monoclinic PdSnS4 (space group P2/m, no. 10), two-dimensional (2D) nanosheet, 2 layers by HSE12s -> calculated lowest direct bandgap 1.744 eV
SnZnS2 (space group Cm), sheet, 1 layer by HSE06+D3 -> calculated lowest direct bandgap 3.154 eV
rhombohedral YSiO (space group R-3m, no. 166), (11-20) slab, 3.8 Å film by GGA-PBEsol -> calculated lowest direct bandgap 0.370 eV
orthorhombic CdHgAsBr (space group Pmma, no. 51) by HSE06+D3 -> calculated lowest direct bandgap 1.891 eV
CdGeN2 (space group I-42d), (110) surface, 3.5 Å film by HSE -> calculated lowest direct bandgap 2.776 eV
rhombohedral AgSnCl3 (space group R-3, no. 148) by r²SCAN+rVV10 -> calculated lowest direct bandgap 3.211 eV
rhombohedral Cd4HgS4Se (space group R3m, no. 160), (11-20) slab, 6.2 Å film by HSE -> calculated lowest direct bandgap 2.367 eV
trigonal Cd3ZnS3Te (space group P3m1, no. 156), (11-20) slab, 8.3 Å film by r²SCAN -> calculated lowest direct bandgap 1.978 eV